Task: estimate the r2SCAN result for an N vacancy near the interface of SiO₂ on polar Al₀.₂₅Ga₀.₇₅N surfaces (3.2 Å into the Al₀.₂₅Ga₀.₇₅N from interface 2 (N-face (0001̄) Al₀.₂₅Ga₀.₇₅N against SiO₂), site bonded to 2 Al + 2 Ga) (remark: one site in one model; shallow levels aren't counted; includes a wider rearrangement of the stack).
Answer: energetically favoured charge state with EF at the top of the Al₀.₂₅Ga₀.₇₅N valence band 3 e and q (EF at Al₀.₂₅Ga₀.₇₅N CBM) 1 e